Crystal & Space group & System & Functional & Remark & Result \\
\hline
hafnium zirconium oxide HfZrO$_4$ & Pc, monoclinic & Al–H defect pair ($\mathrm{Al_{Zr}}$–$\mathrm{H_{i}}$), net spin 1 μB at charge +1 and 0 μB at charge 0 & HISS & the same atoms are lower as another defect; from an extrapolated curve; such values missed their lab check & reorganisation energy λ for q = +1, starting at the q = 0 equilibrium geometry 1.49 eV; Huang–Rhys factor on the q = +1 potential energy surface, starting from the q = 0 structure 41 \\
Si & - & Se–Cl defect pair ($\mathrm{Se_{Si}}$–$\mathrm{Cl_{i}}$), net spin 0 μB at charge +1 and 1 μB at charge 0 & HSE06 hybrid DFT & it has rearranged away from the named sites; depends on the cell's size; such values missed their lab check & reorganisation energy λ for q = +1, starting at the q = 0 equilibrium geometry 0.02 eV; Huang–Rhys factor on the q = +1 potential energy surface, starting from the q = 0 structure 0.56; effective phonon energy at charge +1, +1/0 configuration coordinate 29 meV; reorganisation energy λ for q = 0, starting at the q = +1 equilibrium geometry 0.01 eV; Huang–Rhys factor on the q = 0 potential energy surface, starting from the q = +1 structure 0.52; effective phonon energy at charge 0, +1/0 configuration coordinate 28 meV \\